Simulation summary

inverse Heusler CoFe₂Si / PBEsol+DMFT at 600 K with a fixed double counting / proportion of states on the magnetic ions at the poorer edge of the DMFT band gap, defined as 0 if the gap is absent or set by a broad band: 0.00 %
Na₆Zn(SO₄)₄·2H₂O (P-1) / r²SCAN+rVV10 / modulus of rigidity (G): 25 GPa / elastic modulus: 64 GPa
silver mercury tin selenide (Ag₄Hg₃Sn₂Se₉) (P1) / the Wannier-Mott model (on r²SCAN's masses and permittivity) (remark: by the Wannier-Mott model) / computed excitonic binding energy entering the optical bandgap: 0.02 eV
AgZnInTe3 (Cm) / DFT-r2SCAN / crystallographic density Dx: 5.77 g/cc / energy above the convex hull of competing phases: 15 meV/atom / cohesive energy: 2.68 eV atom⁻¹
rubidium tin arsenide (RbSn₃As₃) (Pnma) / r²SCAN+rVV10 / modulus of rigidity (G): 17 GPa / elastic modulus: 42 GPa
TiV2 (P-3m1) / DFT-r2SCAN / maximum atomic magnetic moment μ_max: 1.41 μB / magnetisation μ0M: 0.00 T / magnitude of the spin polarisation of the Fermi-level density of states: 0.00 % / FM stabilisation energy against the most favourable competing order: -82 meV per magnetic atom
lanthanum magnesium nickel oxide (La₂MgNiO₆) (R-3) / DFT-HSE06 / magnetic moment per atom: 0.00 μ_B/atom
bismuth zinc oxide (Bi₂ZnO₅) (Pbca) / DFT-r2SCAN / modulus of rigidity (G): 42 GPa / elastic modulus: 111 GPa
LiCl·H₂O (Cmcm) / DFT-HSE06 / computed smallest valence-to-conduction band separation at the same k-point: 7.04 eV
lanthanum magnesium hydride (LaMg₃H₈) (Pm-3m) / DFT-r2SCAN / enthalpy of formation: -0.28 eV atom⁻¹
VS (vanadium monosulfide) (P6₃/mmc) / DFT-r2SCAN / K0: 97 GPa
copper niobium oxide (Cu₃Nb₂O₈) (P-1) / DFT-r2SCAN / enthalpy of formation: -1.88 eV atom⁻¹